Calculated properties

r²SCAN predicts that SiO2 (silica) (P6_322) has an effective mass of holes in the a–b plane of 5.0 m_0 and a hole effective mass along c of 1.4 m_0. r²SCAN+rVV10 gives BaSrHgSb2 (Cmc21) a hole effective mass along a of 0.17 m_0, a hole effective mass along the b axis of 0.43 m_0 and a hole effective mass along c of 0.54 m_0. r²SCAN gives ZnInAlS4 (I-4) an effective mass of holes in the a–b plane of 2.2 m_0 and a hole effective mass along c of 1.6 m_0. r²SCAN+rVV10 predicts that Bi4CdSe7 (P-3m1) has an effective mass of holes in the a–b plane of 0.52 m_0 and a hole effective mass along c of 0.56 m_0. r²SCAN+U gives CaV2(P2O7)2 (P-1) an effective mass of holes in the [1−1−1] direction of 6.0 m_0, a hole mass 20° off [110] of 29 m_0 and a hole mass 25° off [1−11] of 42 m_0. r²SCAN+U+rVV10 predicts that BaCrSn2Cl8 (P-1) has a hole mass 12° off [110] of 22 m_0 and a hole mass 12° off [1−10] of 30 m_0. r²SCAN predicts that Fr2TlZrOF5 (I4mm) has an effective mass of holes in the a–b plane of 11 m_0 and a hole effective mass along c of 0.40 m_0. r²SCAN+U gives LiNiAsO4 (Imma) a hole effective mass along the b axis of 1.6 m_0, a hole effective mass along a of 2.1 m_0 and a hole effective mass along c of 15 m_0. r²SCAN+rVV10 predicts that TlCaSCl (R3m) has an effective mass of holes in the a–b plane of 1.6 m_0 and a hole effective mass along c of 0.42 m_0. r²SCAN gives CaZnAs (C2/m) an effective hole mass along a direction tilted 2° from the normal to the b–c plane of 0.14 m_0, a hole effective mass along the b axis of 0.39 m_0 and a hole effective mass at 2° from the c axis of 0.90 m_0. r²SCAN+rVV10 gives CsSrVS4 (P2_1/m) a hole effective mass along the b axis of 0.56 m_0, a m_h* (3° from a) of 3.5 m_0 and a hole effective mass at 3° from the normal to the ab plane of 30 m_0. r²SCAN+U gives Mn2FeCr3O8 (R-3m) an effective mass of holes in the a–b plane of 3.7 m_0 and a hole effective mass along c of 15 m_0. r²SCAN+rVV10 gives K3HoAc2Se6 (C2/m) a hole effective mass along a of 0.92 m_0, a hole effective mass along the b axis of 0.93 m_0 and an out-of-plane hole effective mass (⊥ ab) of 3.0 m_0. r²SCAN+U+rVV10 gives MnFe2I8 (C2/m) a hole mass 14° off [10−1] of 4.2 m_0, a hole effective mass along the b axis of 5.2 m_0 and a hole mass 26° off [101] of 7.6 m_0. r²SCAN+U predicts that NbVO4 (C2/m) has a hole effective mass at 9° from the c axis of 7.4 m_0, a hole effective mass along the b axis of 9.6 m_0 and an effective hole mass along a direction tilted 9° from the normal to the b–c plane of 22 m_0. r²SCAN+rVV10 gives C14H10O4Sn (P-1) a hole mass 3° off [101] of 3.4 m_0, a hole mass 23° off [10−1] of 9.3 m_0 and an effective mass of holes at 5° to the ac-plane normal of 29 m_0. r²SCAN+rVV10 gives SrCaCdBiAs (Cmc2_1) a hole effective mass along a of 0.085 m_0, a hole effective mass along the b axis of 0.40 m_0 and a hole effective mass along c of 0.71 m_0. r²SCAN predicts that YAgO2 (P6_3/mmc) has an effective mass of holes in the a–b plane of 2.2 m_0 and a hole effective mass along c of 6.1 m_0. r²SCAN+rVV10 gives KSnSb (P63mc) an effective mass of holes in the a–b plane of 1.2 m_0 and a hole effective mass along c of 0.14 m_0. r²SCAN gives ZrSn(BO3)2 (R-3) an effective mass of holes in the a–b plane of 1.8 m_0 and a hole effective mass along c of 1.5 m_0. r²SCAN predicts that YCuMgSe3 (P2_1/m) has a hole effective mass along the b axis of 0.34 m_0 and a m_h* (2° from a) of 3.5 m_0. r²SCAN+rVV10 gives GaNbO4 (gallium niobate) (I-4) an effective mass of holes in the a–b plane of 5.7 m_0 and a hole effective mass along c of 9.3 m_0. r²SCAN+U gives Cs2CeFe2O6 (R-3m) an effective mass of holes in the a–b plane of 6.6 m_0. r²SCAN gives LaLuCu2O2S2 (P4mm) an effective mass of holes in the a–b plane of 0.92 m_0 and a hole effective mass along c of 3.9 m_0. r²SCAN gives RbNdBeF6 (P2_1/m) a hole effective mass along the b axis of 8.5 m_0, a hole effective mass at 12° from the c axis of 15 m_0 and an effective hole mass along a direction tilted 12° from the normal to the b–c plane of 40 m_0. r²SCAN+rVV10 gives C11H15N3O3 (P2_1) a hole effective mass along a of 9.1 m_0 and a hole effective mass along the b axis of 9.1 m_0. r²SCAN+rVV10 predicts that SrMgSnSe4 (Fdd2) has a hole effective mass along c of 0.78 m_0, a hole effective mass along the b axis of 1.9 m_0 and a hole effective mass along a of 2.2 m_0. r²SCAN gives Li2B10H10 (lithium closo-decaborate) (P6_422) a hole effective mass along c of 22 m_0. r²SCAN predicts that Rb2Pb2Si2O7 (P-3m1) has an effective mass of holes in the a–b plane of 2.9 m_0 and a hole effective mass along c of 17 m_0. r²SCAN+rVV10 predicts that C11H11FO2 (P2_1) has a hole effective mass along the b axis of 11 m_0. r²SCAN+rVV10 gives C8H10Br3Cu2NO2 (P-1) a hole effective mass along a of 1.6 m_0. r²SCAN gives La2(CN2)NI (Cmmm) a hole effective mass along c of 0.77 m_0, a hole effective mass along the b axis of 2.7 m_0 and a hole effective mass along a of 4.8 m_0.